With DFT-PBEsol, we obtain for the band of the symmetric Si-H stretch of SiH2 bonded to Ge and Si (mixed with the Si-H stretch of SiH3 bonded to Si; one mode per cell) at the reacting site after the step Si2H6(g) → Si2H5* + H* (at neighbouring atoms of two dimers in one row (bare Si and bare Ge)) on clean Si(001)-2×1 (2.4 nm² cell) (remark: the product may have lower forms) a ⟨d⟩ of the stretching bonds of 1.501 Å.
Calculations on the reaction MoO(OH)Cl2* + H* → MoOCl2* + H2O* on Si-terminated hexagonal MoSi2(10-11) with rev-vdW-DF2 (remark: this method missed its lab check) yield an activation barrier with respect to the separately adsorbed reactants of 1.61 eV.
Calculations on an isolated Ir adatom at an W-alloyed A-type step edge on Ir(111) (W in alternate edge sites) with r2SCAN+rVV10 (remark: the added element's arrangement is assumed) yield a distance to the closest W atom at the foot of the step of 2.51 Å, a Bader net atomic charge at the bottom of the step of -0.27 e and a Hirshfeld spin moment, absolute value, at the step's foot of 0.00 Bohr magnetons.
With DFT-r2SCAN, we obtain for interstitial Cl in amorphous In-Ga oxide (In:Ga = 3:1) (at a site where it rests at charge -1 as a chloride ion, with Cl bonded to In at 2.54 Å, In at 2.60 Å, Ga at 2.61 Å, In at 2.91 Å, In at 2.96 Å, Fermi level at the conduction band minimum, against ½Cl2) (remark: a learned potential made the glass; not checked against measurements; one site in one model) a defect formation energy E^f[X^q] for q = -1 of 0.16 eV.
Calculations on a Tc substitutional on Hf in monoclinic HfO2 (most stable configuration of each charge state) with DFT-HSE06 (remark: not checked against measurements) yield a trace of the relaxation volume tensor for q = +1, EF at the VBM of -6.0 Å3 and a trace of the relaxation volume tensor for q = +1, EF at the CBM of -5.9 Å3.
Calculations on surface-bound CH3C(CH)N on aluminum-terminated Al3Ta(110) with r2SCAN+rVV10//rev-vdW-DF2 (remark: the same calculation in rev-vdW-DF2 missed its lab check) yield a formation energy relative to CH4(g), NH3(g) and H2(g) of 3.01 eV.
Calculations on gas-phase elimination of atomic fluorine from CHF2CHF2⁺ yielding CHF2CHF⁺ (parent molecule: 1,1,2,2-tetrafluoroethane) with ωB97M-V//ωB97X-D3(BJ) (remark: not checked against measurements) yield a dissociation energy at 0 K of 2.85 eV.
With B3LYP-D4/C-PCM, we obtain for the aqueous cleavage of the Si-N bond of Si(SiH3)(NH2)2-NHSiH3 (a cluster model of silicon-rich nitride) by water (helped by H3PO4) (3 added explicit waters, c(etchant) = 1 mol/L, along the associative path) (remark: this method missed its lab check; probably overstates the barrier, as another protonated group would leave first; ωB97M-V's Si-N barriers are far below those from measured etch rates) a ΔG at 25 °C from the lower to the upper of the two points defining the ωB97M-V barrier of 38.8 kJ mol⁻¹.
Calculations on Sb_Ge at the (111) CTB in cubic Ge (Fd-3m, #227) (charge state 0, carrier included as in heavily doped material, relative to the bulk site) with r2SCAN (VASP) (remark: not checked against measurements) yield a site energy ΔE in a hexagonal (ABA) stacking environment, 1.2 Å from the central plane of the planar defect of -0.057 eV, an E_seg (cubic stacking, 2.1 Å from the fault midplane) of -0.034 eV, an E_seg (cubic stacking, 4.5 Å from the fault midplane) of 0.002 eV and an E_seg (cubic stacking, 5.3 Å from the fault midplane) of 0.000 eV.
Calculations on trigonal O2Si (P3121, #152) (low-quartz structure, shear plane (01-11), shear direction [-12-1-3], all other stresses zero) with HSE06 on r2SCAN geometries (remark: the indices depend on the axes' setting, which may be turned 180° about c from the usual one; on a coarse k-mesh that may miss the band edges) yield an Eg at the highest stress reached with r2SCAN of 6.10 eV.
Calculations on Hf0.5Zr0.5O2:Sc (Pca2₁, 6.25% cation-site substitution, 1.56% of O sites vacant for charge balance) (epitaxially strained to the (001) plane of the polar phase at +1% biaxial strain, in its own lowest-energy orientation, single Hf15Zr15Sc2O63 SQS) with HSE06 on r2SCAN+rVV10 geometries (remark: not checked against measurements) yield a ΔE relative to the polar Pca2_1 film of -4.6 meV per formula unit.
With DFT-HSE06, we obtain for a substitutional As impurity in diamond (C) (spin magnetic moments of 0 and 1 μB in charge states +1 and 0, respectively) a (+/0) CTL above the VBM of 5.11 eV and a (+/0) CTL below the CBM of 0.19 eV.
Calculations on the gas-phase ligand exchange IrCp(CO)2 + Al(CH3)3 → Ir(CH3)(CO)2 + Al(CH3)2Cp with PW6B95-D3(BJ)//ωB97X-D3(BJ) (remark: not checked against measurements) yield a ΔH_rxn at 298 K of 159.5 kJ mol⁻¹.
Calculations on a surface Ru atom (bonded to H and 9 Ru; level with the adsorbate-free surface's top heavy atom; one of 2 alike) beside reacted HCOOH (split into CHO2 (on Ru) and H (on Ru)) on bare Ru(0001) (coverage 0.99 per nm²) with RPBE ΔSCF on r2SCAN+rVV10 geometries (remark: other products may be lower) yield a Ru 3d5/2 core-electron binding energy (CEBE) from EF on a scale anchored to one measured line of 279.62 eV and a ruthenium 3d5/2 core-electron binding energy shift (ΔCEBE) from the same level in the substrate of -0.38 eV.
Calculations on S_Si at the (113) twin boundary in C54 TiSi2 (0.72 nm² of boundary area per solute atom, cell axes in order of increasing length a, b, c) with RPBE (remark: not checked against measurements) yield an energy change on moving the solute from a substitutional site in bulk TiSi2 to the most stable segregation site of -0.32 eV.
With scalar-relativistic r2SCAN, we obtain for an isolated C⁰–S⁰ atom pair (lowest-energy state found, classical scattering from the repulsive branch, C incident on S at rest, as a function of laboratory energy) (remark: not checked against measurements; the basis may hold a barely bound electron too tightly) an elastic stopping cross section at 4124 eV of 250 eV Å².
With harmonic transition-state theory on r2SCAN+rVV10//rev-vdW-DF2, we obtain for CHCHCHO* + O* → CCHCHO* + OH* on Cu(111) (remark: the same calculation in rev-vdW-DF2 missed its lab check on barriers) a log10 of the site-normalized forward rate constant in s⁻¹ at unit coverages, 200 °C of 3.9, a log10 of the site-normalized forward rate constant in s⁻¹ at unit coverages, 300 °C of 5.6, a log10 of the site-normalized forward rate constant in s⁻¹ at unit coverages, 400 °C of 6.7 and a 300 °C reverse rate constant per site at unit coverages, log10(k/s⁻¹) of 3.4.
Calculations on the gas-phase dissociative ionization e⁻ + SeOF4 → SeOF3⁺ + F + 2 e⁻ with ωB97M-V//ωB97X-D3(BJ) (remark: not checked against measurements) yield a reaction threshold energy from thermochemistry at 0 K of 13.32 eV.
Calculations on gaseous C2F3Cl⁻ (doublet, anion of: chlorotrifluoroethylene) with ωB97X-D3(BJ) yield a zero-point energy EZP of 0.465 eV, a lowest harmonic wavenumber ν̃_min of 51 1/cm and a highest vibrational frequency in the harmonic approximation of 1782 1/cm.
Calculations on the gas-phase electron-impact dissociative ionization WOBr2 + e⁻ → Br⁺ + WOBr + 2e⁻ with CCSD(T)//ωB97X-D3(BJ) (remark: not checked against measurements; some of this molecule's thresholds have a large triples correction; a ground state's spin is unsure) yield a reaction threshold energy from thermochemistry at 0 K of 15.65 eV.
With ωB97M-V/C-PCM//B3LYP-D4, we obtain for NH2O⁻-mediated Si–Ge bond scission in the SiGe model cluster SiH2(GeH3)-GeH3 in water (3 added explicit waters, c(etchant) = 1 mol/L, along the associative path) (remark: this method missed its lab check; ωB97M-V's barriers for Ge and SiGe are far above those from measured etch rates) a Gibbs free energy barrier at 25 °C (largest rise from the reactants or any preceding minimum) of 53.3 kJ mol⁻¹ and a log10(k_Eyring/s⁻¹) per bond at 25 °C with 1 mol/L etchant of 3.4.
With B2GP-PLYP-D3(BJ)//ωB97X-D3(BJ), we obtain for the gas-phase dissociative ionization e⁻ + WFCl2 → WFCl + Cl⁺ + 2 e⁻ (remark: not checked against measurements; includes a large, rough spin-orbit shift; a ground state's spin is unsure) a reaction threshold energy from thermochemistry at 0 K of 17.08 eV.
With optB88-vdW//r2SCAN+rVV10, we obtain for bis(ethylcyclopentadienyl)ruthenium adsorbed on a full inhibitor layer of butylphosphonic acid (bound by BuPO3H2 + OH* → PC4H10O3* + H2O; 3.4 per nm²) on amorphous TiO2 with 4.1×10¹⁴ OH/cm² (surface cell area 1.46 nm²) (remark: not checked against measurements; one patch of a glass that a learned potential made) an E_ads of the molecule (negative = bound) of -1.19 eV.
Calculations on the aqueous cleavage of the Si-H bond of SiH2(GeH3)-H (a cluster model of SiGe) by water (3 further explicit waters, in pure water, direct path with no adduct) with LC-ωPBE-D3(BJ)/SMD//B3LYP-D4 (remark: this method missed its lab check) yield a Gibbs energy change ΔG for forming the prereaction complex from the separated reactants at 25 °C of 21.8 kJ mol⁻¹, a ΔG‡ vs. separated reactants (Si–O formation, Si–H cleavage, 4 H transfers, 25 °C) of 128.1 kJ mol⁻¹ and a relative free energy of the product complex (PC) at 25 °C, with the sum of the isolated reactants set to zero of -31.7 kJ mol⁻¹.